First-principles data

When an O atom (bonded to 1 In, 1 Ga and 2 Zn; 2.87 Å from the defect) at an O vacancy holding one H (charge +1; as H on metal; the missing O was bonded to 2 In and 1 Ga; nearest metals Ga at 2.0 Å, In at 2.1 Å, In at 2.7 Å, Ga at 3.0 Å and Zn at 3.3 Å) in low-density amorphous structure of InGaZnO4 at 5.53 grams per cubic centimetre is calculated with r2SCAN (remark: such values missed their lab check; a learned potential made the glass; the sign means little, as η is near 1), the quadrupole coupling C_Q of ¹⁷O is 3.05 MHz and the field-gradient asymmetry η is 0.91.